Calculated properties

Task: estimate the r²SCAN result for Li2EuYbSb2 (No. 31).
Answer: net spin moment 1.2 Bohr magnetons per atom

Q: What does HSE give for Na2BaO2 (No. 122)?
A: The V/N is 18 Å^3/atom.

Q: What does GGA-PBEsol give for Ni4GaGe (No. 31)?
A: The density is 9.19 g/cm3 and the density of states at the Fermi energy is 0.36 per eV per atom.

Q: What does r²SCAN give for TiCoBi (F-43m)?
A: The V/N is 18 Å^3/atom.

Task: estimate the an optimally tuned hybrid (PBE-based) result for KCdP (No. 187).
Answer: tuned fraction of short-range exact exchange 21.3 % and Wannier function spread (tuning orbital) 3.63 Å²

Task: estimate the r²SCAN result for Sr2BeN2 (No. 166).
Answer: heat of formation -1.0 eV atom⁻¹

Task: estimate the GGA-PBE result for BaMg2Al2N4 (No. 83).
Answer: density 4.16 g/cm3 and cohesive energy 4.64 eV atom⁻¹

Task: estimate the HSE06 with spin-orbit coupling result for BaMgPb (No. 129).
Answer: calculated band gap Eg 0.0 eV